Q: What does r2SCAN+rVV10 give for a surface O atom (bonded to Si, and to V of the adsorbate; 0.3 Å below the adsorbate-free surface's top heavy atom) beside the adsorbed product of the step O-VCl3* + NH3 → O-VCl2(NH2)* + HCl (earlier: VCl4 binds at O-H and loses Cl as HCl) on low-cristobalite SiO2 (101) facet terminated by single silanols at 4.9/nm² (surface coverage 0.61 nm⁻²) (remark: the product may have lower forms)?
A: The interatomic distance between bonded O and Si atoms is 1.63 Å and the interatomic distance of the O-V bond (substrate to adsorbate) is 1.76 Å.

Q: What does HISS give for interstitial H near the interfaces of the ZrO2/SiO2/Si(001) structure (0.7 Å deep in amorphous SiO2, measured from interface 2, its first interface with ZrO2, bonded to 1 O when charged +1, to 1 Si when charged -1) (remark: one site in one model; shallow levels aren't counted; includes a wider rearrangement of the stack; its depth differs with its charge)?
A: The q(EF = E_VBM), Si is 1 e and the stable charge state at the Si CBM is -1 e.

Q: What does TASK on r2SCAN+rVV10 geometries give for a ferroelectric Pca2_1 Hf0.5Zr0.5O2(001) film sandwiched between W(110) electrodes under short-circuit conditions (8-cation-layer monodomain film, cation-ordered, biaxially strained by +2%, sharp interfaces, bcc W electrodes strained to the film lattice, P referenced to cubic fluorite) (remark: the same calculation in r2SCAN+rVV10 missed its lab check; includes any change in the interface's bonding)?
A: The ferroelectric modulation of the electron barrier height (polarisation away from minus towards the electrode) is -0.68 eV.

Q: What does r2SCAN+rVV10 give for acetic acid adsorbed on fluorinated α-Al2O3(0001), with 5.1 terminal F and 5.1 bridging F per nm² (coverage 0.73 per nm², intact) (remark: a bond of the surface opens)?
A: The shortest bond from adsorbate O to surface Al is 1.85 Å, the shortest O-H···F hydrogen bond length, from adsorbate H to acceptor F is 1.63 Å, the largest change in C–O bond distance upon adsorption is -0.064 Å, the largest change in O–H bond distance upon adsorption is 0.023 Å and the maximum change in C–C bond length upon adsorption is -0.018 Å.

Task: estimate the r2SCAN on r2SCAN+rVV10 geometries result for a surface Zr atom (bonded to 6 O, and to O of the adsorbate; 1.1 Å below the adsorbate-free surface's top heavy atom) beside reacted SOCl2 (split into ClOS (on O and Zr) and Cl (on Zr)) on bare m-ZrO2(-111) surface (surface coverage 0.75 nm⁻²) (remark: other products may be lower).
Answer: ground-state q_Bader(Zr) 2.67 e and Zr Bader charge (core-hole state, incl. hole charge) 2.71 e

Q: What does r²SCAN give for a nearest-neighbor La_Hf–C_O pair in hafnium oxide (HfO2) (Pca21) (lowest-energy configuration for each charge state) (remark: not checked against measurements)?
A: The defect relaxation volume for q = 0 is 17.2 Å³.

Q: What does HSE06+rVV10 on r2SCAN+rVV10 geometries give for one Pb atom on free-standing monolayer 1H-MoS2 with three empty S columns about one ring (remark: not checked against measurements; leaving the opening costs more)?
A: The ΔE‡ for passage through the sheet, relative to the landing site is 1.87 eV.

Q: What does ωB97M(2) with measured sublimation enthalpies give for the reaction Cu(P(CH3)3)(acac)(g) + 1/2 [Al(N(CH3)2)3]2(g) → Cu(s) + Al(N(CH3)2)2(acac)(g) + P(CH3)3(g) + CH3NCH2(g) + 1/2 H2(g) (acac: acetylacetonate) (remark: the same calculation in ωB97M-V missed its lab check)?
A: The enthalpy change of the reaction at 298 K is 0.57 eV.

Q: What does ωB97M-V/SMD//B3LYP-D4 give for the aqueous cleavage of the Si-O bond of Si(OH)2F-OSiH3 (a cluster model of SiO2) by H3PO4 with H3O⁺ (3 further explicit waters, etchant at 1 mol/L, its parts already together, associative path) (remark: this method missed its lab check; the change with temperature is unreliable)?
A: The ΔG‡ at 80 °C (maximum rise in G from the reactants or any prior minimum) is 86.2 kJ mol⁻¹, the per-bond log10 TST rate (rate in s⁻¹) for 1 M preassociated etchant at T = 80 °C is 0.1, the ΔG‡ at 160 °C (maximum rise in G from the reactants or any prior minimum) is 104.8 kJ mol⁻¹ and the per-bond log10 TST rate (rate in s⁻¹) for 1 M preassociated etchant at T = 160 °C is 0.3.

Q: What does rev-vdW-DF2 give for the band of the up-and-down vibration of H bonded to three Mo (mixed with the in-plane vibration of H bonded to three Mo; one mode per cell) at the reacting site after the step SiH4 → SiH3* + H* on bare (110)-oriented Mo (in-plane cell area of 1.1 nm²) (remark: not checked against measurements; the product may have lower forms)?
A: The surface-normal component of the infrared intensity per cell is 0.1 km/mol.

Q: What does r²SCAN give for Mg on Si's site next to Si on N's site in β-Si3N4 (P63/m) (in its lowest form at each charge) (remark: not checked against measurements)?
A: The P_min (q = +1, EF at VBM), lowest principal value of the elastic dipole tensor Pij (P > 0 for expansion) is -4.8 eV, the elastic dipole tensor, middle principal component, q = +1, EF at VBM, positive if the defect expands the lattice is 5.1 eV and the highest principal component of the elastic dipole tensor, P_max (charge state +1, Fermi level at the valence band maximum, positive for expansion of the host) is 13.3 eV.

Q: What does PBEsol ΔSCF on r2SCAN+rVV10 geometries give for an In atom (bonded to 3 Cl, and to Ru of the surface) of intact adsorbed InCl3 on Ru(0001) with one fcc-bound H atom per top-layer Ru atom (surface coverage 0.99 nm⁻²) (remark: its lab check passed, but had no case like this; its calibration, in a metal, may not carry over)?
A: The In 3d5/2 binding energy (referenced to the Fermi level, calibrated to one measured line) is 444.02 eV.

Q: What does optB88-vdW//rev-vdW-DF2 give for the reaction TaCl* → Ta* + Cl* on Al-terminated Al3Ta(110) precovered with 17.2 Al per nm² (1.4 nm² cell) (remark: the same calculation in rev-vdW-DF2 missed its lab check on clean surfaces' barriers; the surface itself rearranges; a lower path, on which other bonds change too, may exist)?
A: The energy barrier for the surface reaction from the adsorbed initial state is 1.46 eV.

Task: estimate the transition-state theory on r2SCAN+rVV10 result for the reaction N-H* + MoO2Cl2 → N-MoO2Cl* + HCl (first ligand exchange) on θ-phase TaN(0001) with one monolayer of NH occupying the lattice sites of the next N layer (A = 0.89 nm² per surface cell) (remark: this method missed its lab check on barriers; a higher saddle may lie on the way; a lower path may exist; its electronic state is in doubt).
Answer: log10 of the number of barrier crossings per second per free site from the gas at 1 Torr, 200 °C 0.6, log10 of the number of barrier crossings per second per free site from the gas at 1 Torr, 300 °C 0.6 and log10 of the number of barrier crossings per second per free site from the gas at 1 Torr, 400 °C 0.6

Q: What does r²SCAN give for a nearest-neighbor V_Ga–Cd_Ga pair in wurtzite gallium nitride (N↑ − N↓ equivalent to 2 μB at q = 0 and 3 μB at q = -1, higher-lying local minimum at q = 0) (remark: the same atoms are lower as another defect; may be a broken-symmetry spin state; the spin is unsure; such values missed their lab check)?
A: The spectral width of the emission at T = 0 K (e⁻ capture, initial q = 0) is 0.31 eV.

Q: What does DD-r2SCAN + one-dimensional multiphonon theory with HSE06 coupling give for the point defect F_i in calcium fluoride (CaF2) (Fm-3m) (spin state with total moment 0 μB for defect charge +1 and 1 μB for defect charge 0) (remark: the spin is unsure; may be a broken-symmetry spin state; one vibration describes it poorly; from an extrapolated curve; such values missed their lab check badly, and real capture can be far faster)?
A: The hole trapping cross-section at 300 K, direct multiphonon mechanism, trap charge 0 before capture is 1.1e-14 cm².

Q: What does HSE06 on r2SCAN+rVV10 geometries give for monoclinic (P21/c) Hf0.5Zr0.5O2 with Sc on 6.25% of the cation sites and H on 3.12% of the anion sites (stress-free, one quasi-random Hf15Zr15Sc2O62H2 cell) (remark: not checked against measurements)?
A: The highest occupied level relative to that of the polar Pca2_1 phase, aligned at the anions is -0.07 eV and the conduction band minimum relative to that of the polar Pca21 phase (aligned at the anions) is -0.21 eV.

Q: What does r2SCAN on r2SCAN+rVV10 geometries give for a freestanding (001)-oriented antipolar Pbca ZrO2 thin film with a thickness of 6 cation layers (Miller indices referred to the 10.1 × 5.3 × 5.1 Å cell, unpassivated, 1 Ge_Zr per 53 Å² surface cell, dopants in the second cation layer) (remark: the same calculation in r2SCAN+rVV10 missed its lab check)?
A: The segregation energy of germanium relative to the middle of the film, negative if favourable is -0.743 eV per Ge.

Q: What does G0W0@ωB97X-D3(BJ)//ωB97X-D3(BJ) give for gaseous SnCpMe3 (name: (cyclopentadienyl)trimethyltin) (remark: not checked against measurements)?
A: The ionisation energy of occupied level 2, counted from the highest, degenerate levels grouped is 8.9 eV, the ionisation energy of occupied level 3, counted from the highest, degenerate levels grouped is 10.2 eV, the ionisation energy of occupied level 4, counted from the highest, degenerate levels grouped is 11.8 eV, the ionisation energy of occupied level 5, counted from the highest, degenerate levels grouped is 12.6 eV, the ionisation energy of occupied level 6, counted from the highest, degenerate levels grouped is 13.4 eV and the ionisation energy of occupied level 7, counted from the highest, degenerate levels grouped is 13.9 eV.

Task: estimate the HSE06 on r2SCAN geometries result for an O atom (bonded to 1 In, 1 Ga and 2 Zn; 2.90 Å from the defect) at interstitial H (charge -1; as H on metal; nearest metals In at 1.8 Å, In at 1.9 Å, Zn at 2.7 Å, Zn at 3.0 Å and In at 3.2 Å) in amorphous phase of In-Ga-Zn-O with 2:1:1 cation stoichiometry (remark: such values missed their lab check; a learned potential made the glass; usually not the lowest form at this charge).
Answer: ¹⁷O NMR quadrupolar coupling parameter C_Q 3.74 MHz

Q: What does DD-RSH-CAM give for Au on Ta's site in Ta3N5 (Cmcm) (on the 8f site with 6 N neighbours at a mean 2.09 Å)?
A: The distance between Au and its nearest neighbor N in the 0 charge state is 2.06 Å, the Au displacement from the ideal lattice site, charge state 0 is 0.11 Å, the distance between Au and its nearest neighbor N in the -2 charge state is 1.99 Å, the Au displacement from the ideal lattice site, charge state -2 is 0.61 Å, the distance between Au and its nearest neighbor N in the -4 charge state is 2.00 Å and the Au displacement from the ideal lattice site, charge state -4 is 1.21 Å.

Q: What does harmonic transition-state theory on optB88-vdW//rev-vdW-DF2 give for bond scission SiH2I2* → SiHI2* + H* on the δ-Ni2Si(100) slab (b < a < c) terminated in Ni and precovered with 22.9 Ni per nm² (in-plane cell area 1.05 nm²) (remark: the same calculation in rev-vdW-DF2 missed its lab check on clean surfaces' barriers; the saddle is mainly another motion than the bond's breaking; further bonds break past the saddle)?
A: The base-10 logarithm of the reactive sticking coefficient at 300 °C is 0.0.

Q: What does rev-vdW-DF2 give for CH2C(CH2)NH adsorbed on Al/Cu-terminated η2-CuAl (001) (b < c < a axis convention) (remark: this method missed its lab check)?
A: The formation energy referenced to gas-phase CH4, NH3 and H2 is 1.57 eV.

Q: What does HISS give for an oxygen vacancy (V_O) in the vicinity of the β-Ga2O3(-201)/amorphous SiO2 interface (β-Ga2O3 side of interface 1, 1.0 Å deep, site bound to 3 Ga atoms) (remark: one site in one model; shallow levels aren't counted)?
A: The lowest-formation-energy charge state, EF at VBM of β-Ga2O3 is 2 e and the preferred charge state for Fermi level at CBM (β-Ga2O3) is 0.00 e.